Simulation summary

With MACE-MPA-0 (machine-learned potential), we obtain for GaNiZr4 (space group P4/mcc, No. 124) a bulk elastic modulus of 108 GPa.